Calculations on thermal atomic layer deposition of Rh on Rh(111) using [RhCl(CO)2]2 and SiH4 (doses: 10 Pa for 2 s then 100 Pa for 10 s, with 5 s purges) with a mean-field microkinetic model on r2SCAN+rVV10//rev-vdW-DF2 (worse than guessing on published processes) (remark: this model missed its lab check; the model has no sink for the precursor's carbon, so any that stays limits growth; some by-products' volatility is assumed; the slab's lower magnetic state isn't used; self-limited growth, with solid Rh5Si3 favoured) yield a net growth per cycle (GPC) of Rh at 200 °C of 27 atoms/nm².